Calculated properties

Calculations on an isolated system of one neutral technetium atom and one neutral antimony atom (lowest-energy spin-unrestricted solution found) with scalar-relativistic Hartree-Fock (remark: unlike r2SCAN's) yield a number of unpaired electrons (nα − nβ) at r = 2 Å of 4.
With scalar-relativistic r2SCAN, we obtain for an isolated system of one neutral potassium atom and one neutral rhenium atom (lowest-energy spin-unrestricted solution found) a number of unpaired electrons (nα − nβ) at r = 0.3 Å of 0.00, a number of unpaired electrons (nα − nβ) at r = 0.35 Å of 0.00, a number of unpaired electrons (nα − nβ) at r = 0.4 Å of 0.00, a number of unpaired electrons (nα − nβ) at r = 0.45 Å of 0.00, a number of unpaired electrons (nα − nβ) at r = 0.5 Å of 0.00 and a number of unpaired electrons (nα − nβ) at r = 0.6 Å of 0.00.
With scalar-relativistic r2SCAN, we obtain for an isolated pair of neutral Cl and Cu atoms (lowest electronic state found, spin-unrestricted) a number of unpaired electrons (nα − nβ) at r = 1.8 Å of 0.00.
With scalar-relativistic CCSD(T), we obtain for an isolated pair of neutral Ca and W atoms (lowest electronic state found, spin-unrestricted) (remark: unlike r2SCAN's) a number of unpaired electrons (nα − nβ) at r = 1.4 Å of 2, a number of unpaired electrons (nα − nβ) at r = 1.5 Å of 2, a number of unpaired electrons (nα − nβ) at r = 1.6 Å of 2, a number of unpaired electrons (nα − nβ) at r = 1.8 Å of 2 and a number of unpaired electrons (nα − nβ) at r = 2.2 Å of 6.